Computed values

When Nb on Si's site in diamond cubic Si (Fd-3m) (charge 0, spin 1/2, about D2d symmetry, nucleus: Si with 3 Si at 2.34 to 2.35 Å and 1 Nb at 2.51 Å, 2.51 Å from the atom with the most spin, mean of 4 alike) is calculated with DD-PBE0 on HSE06 geometries, the spin density integrated over the atom's Voronoi cell is 0.019 electrons.
When an O vacancy defect complexed with a Hf vacancy defect (Vac_{O}–Vac_{Hf}) in polar orthorhombic hafnium oxide (#29) (charge -1, spin 1/2, on the O site with 3 Hf at a mean 2.10 Å, about C1 symmetry, nucleus: Hf with 7 O at 2.08 to 2.23 Å, 2.08 Å from the atom with the most spin) is calculated with PBEsol on HSE06 geometries (remark: this charge is never the stable one; the electron may be partly the host's own), the spin density integrated over the atom's Voronoi cell is -0.003 electrons.